DFT results

r2SCAN gives LiCaSn (P-6m2) a lattice parameter along the a axis of 4.900 Å, a lattice constant c of 10.84 Å, a theoretical density of 3.664 g/cm^3 and an average nearest-neighbor distance ⟨dNN⟩ of 2.979 Å.